Computed values

Cu2CdTiSe2Te2 (#42) by GGA-PBEsol => formation energy from the elements -0.4 eV/atom
C10H22MnN4O16P4 (#2) by r2SCAN+rVV10 => maximum local spin moment 4.397 Bohr magnetons
C2H4FNS (#2) by PET-OMAD-S+D3(BJ) (machine-learned potential) => volume per atom 11 Å³ per atom
CrWMn2Rh12 (#139) by PET-OMat-S (machine-learned potential) => volume per atom 14 Å³ per atom
Y4In3GaO12 (#2) by r²SCAN => volume per atom 13 Å³ per atom
kravtsovite (PdAg2S) by GGA-PBEsol => volume per atom 17 Å³ per atom
SrCu5Te6 (C2/m) by GGA-PBEsol => volume per atom 24 Å³ per atom
ordered TiSe1.5Te0.5 (#187), +1.2% [0001] uniaxial strain by rev-vdW-DF2 => volume per atom 23 Å³ per atom
BaLaMn2S5 (#123) by r²SCAN => density of states within about 0.2 eV of the Fermi energy 0.157 states/eV per atom, spin polarisation in the vicinity of the Fermi level 78.52 %, maximum local spin moment 3.941 Bohr magnetons
MnPt2PdCo2 (P4mm) by HSE => magnetization M 1.5 μ_B/atom
SrAu4Sn (#216) by r²SCAN => density 12.79 g cm⁻³, average distance from each atom to its closest neighbor 2.997 Å, a-axis lattice constant 8.021 Å, average nearest-neighbor distance at the 16-coordinate Sr site 3.363 Å
ScGeBiTe4, sheet, +1.5% biaxial strain in its plane by evGW0@r2SCAN (remark: doubtful: the step to a band edge, which was taken from another method's bands, may not hold here) => theoretical band gap 1.4 eV
Zr12In2SnBi (Fm-3) by r²SCAN => volume per atom 23 Å³ per atom
Mn2CoPt2Ni (#99) by MACE-MPA-0 (machine-learned potential) (remark: not the ground state; without LO-TO splitting) => highest-frequency Γ mode without LO–TO splitting 229 1/cm
HfZrPtCo (#216) by r2SCAN+rVV10 => volume per atom 17 Å³ per atom
Fe2IrCo2NiGa2 (P-4m2) by AM05+SOC => magnetization M 1.1 μ_B/atom